DFT results

## wurtzite aluminum nitride [P63mc], defect pair of a substitutional hafnium impurity at the aluminum site and a substitutional calcium impurity at the aluminum site, charge +1, spin 1/2, about C1 symmetry, nucleus: Ca with 5 N at 2.16 to 2.76 Å, part of the defect, 2.19 Å from the atom with the most spin
HSE06 results
remark: the isotropic part lacks core polarization
⁴³Ca principal hyperfine constant A1 (smallest in magnitude): -8.92 MHz
intermediate-magnitude principal value of the ⁴³Ca hyperfine tensor: -9.10 MHz
largest-magnitude principal value of the ⁴³Ca hyperfine tensor: -35.8 MHz